Compound, Symmetry, Method, Width of hyperbolic range [eV], Mean interband ε2 from 800 to 2500 nm
PtPd2Zr3, "P2_1/m, No. 11", r2SCAN meta-GGA, 0.00, 41